Simulation summary

Crystal  Space group  System  Method  Remark  Result
ordered Sn0.25Si0.75O2  Immm  (010)-plane biaxial strain: -1.5%  PBE  -  average volume per atom 8.9 Å³/atom
W3TaSe6Te2  Pmm2  -  PBE  doubtful: it includes the strain energy of another functional's geometry  ΔHf -0.43 eV atom⁻¹